amorphous SiO2 with 4.1 OH per nm², reaction [C4H7O2]* + Ru(EtCp)2 → EtCp* + [C4H7O2]Ru(EtCp) (Ru(EtCp)2 = bis(ethylcyclopentadienyl)ruthenium) at a full inhibitor layer of butanoic acid (bound by nPrCOOH + OH* → C4H7O2* + H2O; 3.4 per nm²), less one molecule per cell,, 1.45 nm² cell by rev-vdW-DF2//r2SCAN+rVV10 (remark: not checked against measurements; from a constrained structure, not a true saddle; one patch of a glass that a learned potential made; the slab has a lower form) → ΔETS (vs. separated reactants) 3.27 eV, activation barrier relative to the adsorbed state 3.98 eV
amorphous Si₃N₄ surface with 4.3 NH₂ nm⁻² and 4.3 NH nm⁻², reaction RuCpEt(CO)2 → Ru(C5H5)Et(CO)* + CO (RuCpEt(CO)2 = dicarbonyl(cyclopentadienyl)(ethyl)ruthenium) at a full inhibitor layer of acetic acid (bound by AcOH + NH2* → C2H3O2* + NH3; 4.3 per nm²), less one molecule per cell,, 1.16 nm² cell by rev-vdW-DF2//r2SCAN+rVV10 (remark: not checked against measurements; an unconfirmed saddle; its edge-sharing tetrahedra may be unusually reactive; one patch of a glass that a learned potential made; the slab has a lower form) → ΔETS (vs. separated reactants) 1.72 eV, activation barrier relative to the adsorbed state 2.44 eV, change in transition-state energy on inhibition, inhibited minus uninhibited, most favourable site on each surface 0.26 eV
bare W(110), reaction Hf(OiPr)4 → C12H27HfO4* + H* (by C-H scission; Hf(OiPr)4 = tetraisopropoxohafnium) at a full inhibitor layer of (dimethylamino)trimethylsilane (bound by SiMe3(NMe2) → SiC5H14N* + ½ H2; 2.0 per nm²), 1.48 nm² cell by rev-vdW-DF2//r2SCAN+rVV10 (remark: not checked against measurements; an unconfirmed saddle; the inhibitors move aside, over an unknown barrier) → ΔETS (vs. separated reactants) 0.66 eV, activation barrier relative to the adsorbed state 1.38 eV, change in transition-state energy on inhibition, inhibited minus uninhibited, most favourable site on each surface 3.42 eV